{"compound": "MnSn3", "space_group": "P-1", "method": "r²SCAN", "average Bader volume of Mn [Å^3]": 14.6, "average Bader volume of Sn [Å^3]": 27.4}
{"compound": "NiCoP2O7", "space_group": "C2, #5", "method": "r²SCAN+U", "average Bader volume of Ni [Å^3]": 9.4, "average Bader volume of Co [Å^3]": 10.0, "average Bader volume of P [Å^3]": 2.6, "average Bader volume of O [Å^3]": 13.3}